DFT results

formula & system & method & e²Qq/h (¹⁴N) [MHz] & spin density integrated over the atom's Voronoi cell [electrons] \\
\hline
2H-AlN & aluminum-site beryllium adjacent to aluminum-site titanium, charge +1, spin 1/2, about Cs symmetry, nucleus: N with 3 Al at 1.89 Å, with the most spin & r2SCAN on HSE06 geometries & 5.50 & 0.731 \\